The reaction 1/2 Cl2(g) → Cl(surface) on initially bare Au(111), after adsorbing 13.7 Cl per nm² (0.87 nm² cell) was studied in r2SCAN+rVV10 (remark: this method missed its lab check; a rebuilt layer, which a real surface needn't reach), where its average reaction energy from zero to this coverage equals -0.89 eV and its mean energy of reaction for raising the coverage from 10.3 per nm² to this value equals -0.56 eV. The reaction HCl(g) → Cl(surface) + 1/2 H2(g) on In0.5Ga0.5As(110) slab, initially bare, with Cl surface coverage of 2.7 atoms per square nanometre (lateral cell area of 1.46 nm²) was studied in r2SCAN+rVV10 (remark: this method missed its lab check on metals; a rebuilt layer, which a real surface needn't reach; the alloy is an ordered stand-in), where its average reaction energy from zero to this coverage equals -1.07 eV. Within HSE06//r2SCAN+rVV10, the reaction HCl(g) → Cl(surface) + 1/2 H2(g) on GaAs(110) slab, initially bare, with Cl surface coverage of 3.0 atoms per square nanometre (lateral cell area of 1.35 nm²) (remark: r2SCAN+rVV10 missed its lab check on metals; a rebuilt layer, which a real surface needn't reach) is found to have an average reaction energy from zero to this coverage of -0.82 eV. The reaction O(surface) + F2(g) → 2 F(surface) + 1/2 O2(g) on initially clean monoclinic WO3(001) with 1.8 O per nm² each replaced by 2 F (lateral cell area of 1.08 nm²) was studied in r2SCAN+rVV10 (remark: not checked against measurements), where its average reaction energy from zero to this coverage equals -4.09 eV. The reaction HF(g) → F(surface) + 1/2 H2(g) on bare Cu(100) following fluorine adsorption, 11.8 × 10¹⁴ cm⁻² F added (lateral cell area of 1.01 nm²) was studied in rev-vdW-DF2//r2SCAN+rVV10 (remark: r2SCAN+rVV10 missed its lab check; a rebuilt layer, which a real surface needn't reach), where its average reaction energy from zero to this coverage equals -0.03 eV. Within rev-vdW-DF2//r2SCAN+rVV10, the reaction I(g) → I(surface) on I-covered (0.6 per nm²) rearranged C54-TiSi2(001), starting from the bare surface (lateral cell area of 1.57 nm²) (remark: not checked against measurements) is found to have an average reaction energy from zero to this coverage of -3.06 eV. The reaction HF(g) → HF(surface, split or whole) on Si(111)-H surface (one H on each top Si atom) at an adsorbed HF coverage of 5.2 per nm² (lateral cell area of 1.15 nm²) was studied in r2SCAN+rVV10 (remark: this method missed its lab check on metals; a rebuilt layer, which a real surface needn't reach), where its mean energy of reaction for raising the coverage from 3.5 per nm² to this value equals -1.16 eV. Within r2SCAN+rVV10, the reaction HBr(g) → Br(surface) + 1/2 H2(g) on bare Ir(100) following bromine adsorption, 6.8 × 10¹⁴ cm⁻² Br added (lateral cell area of 1.18 nm²) (remark: this method missed its lab check) is found to have an average reaction energy from zero to this coverage of -1.70 eV.